DFT results

crystal, space group, case, theory, remark, result
bond scission of adsorbed CH3N(CH3)CH2CHN(CH3)CH3 that gives CH3N(CH3)CH2CN(CH3)CH3* and H* on nickel (111), -, -, RPBE//rev-vdW-DF2, -, activation barrier from the adsorbed reactant 0.58 eV
clean rutile SnO2(110) surface, -, "etch step Cl2(g) → Cl (on 1 O) + Cl (on 1 Sn) (Cl2 breaking its Cl-Cl bond), 1.29 nm² slab model", r2SCAN+rVV10, sensitive to the slab's thickness; so low a frequency is only rough, lower bound on the transition state's imaginary frequency 81 cm-1
zinc-blende InP, "F-43m, cubic", "point defect W_In, μ_i = μ_i(pure element) for every species", r2SCAN+rVV10 with HSE06 band edges, not checked against measurements, formation energy with Fermi level in mid gap 2.36 eV; most stable charge with Fermi level in mid gap 1 e
"InGaZnO4 (amorphous, low density, 4.75 g/cm³)", -, "O atom (bonded to 2 In, 1 Ga and 1 Zn at 2.02 to 2.30 Å), quenched, defect-free, sample ID 6", HSE06 on r2SCAN geometries, "such values missed their lab check; a learned potential made the glass; the sign means little, as η is near 1", quadrupole coupling C_Q of ¹⁷O -2.68 MHz
bare Ru(0001), -, "reaction HfCp(NMe2)3 → Hf(C5H5)(NMe2)2* + NMe2* (HfCp(NMe2)3 = (cyclopentadienyl)tris(dimethylamido)hafnium) at a full inhibitor layer of HCOOH (bound by HCOOH → CHO2* + ½ H2; 7.6 per nm²), 1.57 nm² cell, gas at 10 Pa", transition-state theory on rev-vdW-DF2//r2SCAN+rVV10, "not checked against measurements; a structure isn't fully relaxed; from a constrained structure, not a true saddle; its electronic state is in doubt; the final products' energy is unknown; the inhibitors move aside, over an unknown barrier; with estimated vibrations", "log10 of the net rate per site in s⁻¹, ignoring competing reactions (150 °C) -58.4; log10 of the net rate per site in s⁻¹, ignoring competing reactions (250 °C) -48.6; log10 of the net rate per site in s⁻¹, ignoring competing reactions (350 °C) -41.9"
gas-phase reaction W(tBu)F5 → WF5 + tBu, -, -, r2SCAN-D4//PBE0-D3(BJ), -, bond dissociation enthalpy at 298 K 178.5 kJ/mol
wurtzite AlN, -, "H_i-B_Al complex, ground-state configuration in each charge state", DD-r2SCAN, not checked against measurements, "lowest principal value of the elastic dipole (positive if it expands the crystal) (charge +1, Fermi level at the valence band top) -13.1 eV; middle principal value of the elastic dipole (positive if it expands the crystal) (charge +1, Fermi level at the valence band top) -6.6 eV; highest principal value of the elastic dipole (positive if it expands the crystal) (charge +1, Fermi level at the valence band top) 5.9 eV"
"vacancy-compensated Cd-doped Pca2₁ Hf0.5Zr0.5O2, Cd on 6.25% of cation sites and vacancies on 3.12% of O sites", -, "zero stress, one Hf15Zr15Cd2O62 special quasirandom structure (SQS)", r2SCAN+rVV10, not checked against measurements, lattice constant a 5.250 Å; lattice constant b 5.039 Å; lattice constant c 5.101 Å
"aqueous-phase reaction SiH(GeH3)2-SiH3 + HF2⁻ (Si–Si cleavage, SiGe cluster model)", -, "extra explicit waters: 3, etchant: 1 M, mechanism: direct (no adduct), path: alternative to the lowest found", PBE0-D3(BJ)/SMD//B3LYP-D4, this method missed its lab check, Gibbs energy barrier at 25 °C (largest rise from the reactants or any minimum reached first) 129.6 kJ/mol
bond scission of adsorbed BCl3 that gives BCl2* and Cl* on rhodium (111), -, -, harmonic transition-state theory on RPBE//rev-vdW-DF2, -, "log10 of the forward rate constant in s⁻¹ (200 °C) 12.7; log10 of the forward rate constant in s⁻¹ (300 °C) 12.7; log10 of the forward rate constant in s⁻¹ (400 °C) 12.7; log10 of the backward rate constant in s⁻¹ (300 °C, per site at unit coverages) 6.0; log10 of the reaction probability per collision from the gas (300 °C) -3.7"
cyclo[CCHCH(O)CHCHCH]* → cyclo[CCCH(O)CHCHCH]* + H* on Mo(321), -, -, RPBE//rev-vdW-DF2, not checked against measurements, reaction energy (each species adsorbed separately) -0.88 eV
dissociation of CHC(CH)N* into CHCCH* and N* on the Si-terminated CoSi2(111) surface precovered with 16.1 Si atoms/nm², -, lateral cell area: 1.12 nm², harmonic transition-state theory on r2SCAN+rVV10//rev-vdW-DF2, "the same calculation in rev-vdW-DF2 missed its lab check on clean surfaces' barriers; the surface itself rearranges; the products may have a lower form, or attract", "log10 of the backward rate constant in s⁻¹ (300 °C, per site at unit coverages) 1.6"
In-Zn-O in the amorphous phase (In:Zn at. ratio 1:1), -, "O atom (bonded to 1 In and 3 Zn; 3.09 Å from the defect) at an O vacancy holding one H (charge +1; as H on metal; the missing O was bonded to 4 In; nearest metals In at 2.1 Å, In at 2.2 Å, In at 2.2 Å, In at 2.4 Å and Zn at 3.5 Å)", HSE06 on r2SCAN geometries, such values missed their lab check; a learned potential made the glass, quadrupole coupling C_Q of ¹⁷O -1.30 MHz
Si4O5N2/Si(001), -, O atom (bonded to 2 Si at 1.59 to 1.76 Å with an angle of 162°; 2.2 Å from the defect's centre; 2.5 Å into the amorphous Si4O5N2 from the interface) at interstitial H (charge -1; 4.2 Å into the amorphous Si4O5N2 from the interface) in a stack, HSE06 ΔSCF, atoms' shifts narrowly missed their lab check; one small model of the interface, core-level O 1s binding-energy shift (relative to the mean line inside the amorphous Si4O5N2 without the defect) -1.79 eV
CH adsorbed on Al/Ir-terminated IrAl(110), -, lateral cell area: 1.02 nm², rev-vdW-DF2, -, work function (11.7 per nm²) 4.09 eV; mean Bader charge per adsorbate (11.7 per nm²) -0.89 e
"freestanding (100)-oriented ZrO2 thin film 7 cation layers thick, cut from the ferroelectric orthorhombic Pca2_1 phase", -, "bare slab, polar direction along c", r2SCAN+rVV10, not checked against measurements; the k-mesh can miss a band edge, "electron affinity (from the bulk band edge, mean of both faces) 3.42 eV"
neutral C atom interacting with a neutral Fe atom in vacuum, -, "different orbitals for different spins, lowest state found", scalar-relativistic MP2, unlike r2SCAN's, net number of unpaired spins (0.2 Å apart) 0.00; net number of unpaired spins (0.45 Å apart) 0.00; net number of unpaired spins (0.6 Å apart) 2; net number of unpaired spins (0.9 Å apart) 0.00; net number of unpaired spins (1 Å apart) 0.00; net number of unpaired spins (1.1 Å apart) 0.00
Si-terminated (111) surface of fluorite NiSi2 after random deposition of 8.0 C atoms/nm² and annealing, -, "averaged over 2 configurations, as-cleaved spacing of 0.78 Å between the top layer and the next (Ni) layer, 151 Å² surface cell", LAK + Boltzmann transport, the same calculation in r2SCAN missed its lab check on pure metals, "diffuseness 1 - p of electron scattering (share of drift momentum lost, 0 if specular) 0.749; added resistivity times thickness per surface of a thick film 23.46 μΩ cm nm"
MoO2(NH2)Cl/β-Mo2N(001) (mixed Mo/N termination), -, -, optB88-vdW//rev-vdW-DF2, the same calculation in rev-vdW-DF2 missed its lab check, "formation energy (against Mo(s), HCl(g), NH3(g), H2O(g) and H2(g)) -5.83 eV"
"clean Si(001)-2×1, with one Sn atom just under the site", -, "reaction BH3(g) → BH2* + H* (dissociative adsorption) at the two atoms of one dimer (bare Si and bare Si), 2.36 nm² cell", HSE06-D3(BJ)//r2SCAN+rVV10, not checked against measurements, adsorption energy before reaction (negative if bound) -2.10 eV; reaction energy (from the separated reactants to the product) -2.05 eV
"initially bare Ir(111), after adsorbing 11.8 F per nm²", -, "removal of one surface atom as IrF4(g), 0.76 nm² cell", RPBE//r2SCAN+rVV10, not checked against measurements; an upper bound, "removal energy (at the easiest site found, with any ligands taken from the surface) 2.22 eV"
"hydroxylated α-Al2O3(0001), with 15.3 bridging OH per nm²", -, "surface O atom (bonded to H and 2 Al, and to Mg of the adsorbate; donating 2 H bonds to O; 0.1 Å above the adsorbate-free surface's top heavy atom; one of 2 alike) beside intact adsorbed MgCp2, coverage 0.73 per nm²", r2SCAN ΔSCF on r2SCAN+rVV10 geometries, "its lab check passed, but had no case like this; partly dissociated, with a bond stretched by over 18%", "core-level O 1s binding energy (from the vacuum level of the adsorbate-free surface, calibrated to one measured line) 535.98 eV; core-level O 1s binding-energy shift (relative to the substrate's own line) 1.74 eV; initial-state part of the O 1s shift (relative to the substrate's own line) 1.23 eV; final-state (screening) part of the O 1s shift (relative to the substrate's own line) 0.51 eV"
neutral Li atom interacting with a neutral Xe atom in vacuum, -, energetically lowest electronic state obtained, scalar-relativistic r2SCAN, -, energy of the next electron configuration found above the lowest (0.1 Å apart) 0.07 eV; energy of the next electron configuration found above the lowest (0.25 Å apart) 0.83 eV; energy of the next electron configuration found above the lowest (0.3 Å apart) 0.95 eV; energy of the next electron configuration found above the lowest (0.6 Å apart) 0.91 eV; energy of the next electron configuration found above the lowest (0.7 Å apart) 0.91 eV
W at the Σ9 (221)[1-10] symmetric tilt grain boundary in fcc Cu, -, solute coverage of 1.3 nm⁻², DFT (PBEsol), the same calculation in r2SCAN missed its lab check, segregation energy from its most stable site in bulk Cu (negative if bound) (most stable site) -0.19 eV
monoclinic HfO2, P21/c, "interstitial O, net spin 1 μB at charge +1 and 0 μB at charge 0", HSE06 hybrid DFT, the host also self-traps holes; such energies were too low in their lab check, vertical photoionization energy (hole release from charge +1) 2.72 eV
"O vacancy near the interface of a Hf0.5Zr0.5O2 and SiO2 bilayer on Si(001), Hf0.5Zr0.5O2 outermost", -, "1.1 Å into the amorphous Hf0.5Zr0.5O2 from interface 2, the first interface of SiO2 with Hf0.5Zr0.5O2, total charge +1, reaction: H in the O vacancy → the vacancy + H on a nearby anion", HISS, one path at one site in one model; not checked against measurements, forward barrier 3.23 eV; reverse barrier 0.59 eV; reaction energy (final less initial state) 2.64 eV
interstitial H in a stack of monoclinic ZrO2(010) between TiN(001) electrodes with 5.5 more O per nm², -, "4.5 Å from the electrode's outer plane at interface 1, in the monoclinic ZrO2, 9.2×10¹³ per cm²", HSE06 hybrid DFT, one site in one model; only its sign was checked against measurements, shift of the electron barrier (positive if the effective work function rises) -0.22 eV
Et2O adsorbed on α-cristobalite SiO2(101) with 4.9 single silanols per nm², -, molecularly adsorbed at 0.61 per nm², r2SCAN+rVV10, -, net Bader charge on the adsorbate 0.05 e; vacuum level shift on adsorption -0.28 eV
HfCu2P2, "P-3m1, trigonal", relaxed using the r2SCAN functional, HSE06 + Boltzmann transport with a constant mean free path, the same calculation in r2SCAN missed its lab check; the mean Hall coefficient's sign depends on the scattering that is assumed, ordinary weak-field Hall coefficient at 295 K (negative if electron-like) (field along a) -11.7 ×10⁻¹⁰ m³/C; ordinary weak-field Hall coefficient at 295 K (negative if electron-like) (field along c) 11.6 ×10⁻¹⁰ m³/C; ordinary weak-field Hall coefficient at 295 K (negative if electron-like) (averaged over directions) -3.93 ×10⁻¹⁰ m³/C
an isolated pair of neutral Zn and Kr atoms, -, "lowest electronic state found, relative to the separate atoms", scalar-relativistic MP2, not checked against measurements, interaction energy (1.4 Å apart) 23.61 eV; interaction energy (1.5 Å apart) 16.25 eV; interaction energy (1.6 Å apart) 11.34 eV; interaction energy (1.8 Å apart) 5.811 eV; interaction energy (2 Å apart) 3.189 eV; interaction energy (2.2 Å apart) 1.835 eV
H2SO4-mediated Si–O bond hydrolysis in Si(OSiH3)F2–OSiH3 (SiO2 cluster model) in water, -, "3 additional explicit water molecules, 1 M preassociated etchant, associative pathway", r2SCAN-D4/SMD//B3LYP-D4, this method missed its lab check, Gibbs energy of the product complex relative to the separated reactants (25 °C) 42.6 kJ/mol
gas-phase reaction CH2CHCHCCCH2 → CH2CCHCCCH2 + H, -, -, CCSD(T)//PBE0-D3(BJ), not checked against measurements, reaction enthalpy at 298 K 385.8 kJ/mol